Compound, Functional, Nearest surface Cu distance from adsorbate Al [angstrom], Nearest-neighbor distance from adsorbate Al to surface Al [angstrom], Nearest surface Al distance from adsorbate C [angstrom], Maximum Al-C bond length within the adsorbate [angstrom], Longest C–C bond in the adsorbed species [angstrom]
Al(C2H5)2Cp adsorbed on Al/Cu-terminated θ-CuAl2(101), rev-vdW-DF2, 2.51, 2.98, 2.19, 2.35, 1.53